{"formula": "CH2CHCHCO* on Rh(211)", "xc": "optB88-vdW//rev-vdW-DF2", "remark": "the same calculation in rev-vdW-DF2 missed its lab check", "adsorption energy (negative values indicate binding) [eV]": -3.05, "E_f [CH4(g)/H2O(g)/H2(g) reference] [eV]": 3.25}
{"formula": "HfBr4 on Si0.5Ge0.5(100)-(2×1):H, one H on every dimer atom", "case": "undissociated, 0.82 molecules/nm²", "xc": "RPBE-D3//r2SCAN+rVV10", "remark": "not checked against measurements; one random arrangement of the alloy", "E_ads (negative for stable adsorption) [eV]": -0.56}
{"formula": "borazine adsorbed on α-cristobalite SiO2(101) with 4.9 single silanols per nm²", "case": "undissociated, 0.61 molecules/nm²", "xc": "r2SCAN+rVV10", "remark": "this method missed its lab check", "E_ads (negative for stable adsorption) [eV]": -0.55}
{"formula": "NiCl2 adsorbed on the Ni/Si-terminated NiSi(111) surface", "xc": "r2SCAN+rVV10//rev-vdW-DF2", "remark": "the same calculation in rev-vdW-DF2 missed its lab check", "adsorption energy (negative values indicate binding) [eV]": -4.05, "ΔEf (vs. Ni(s), HCl(g), H2(g)) [eV]": -2.98}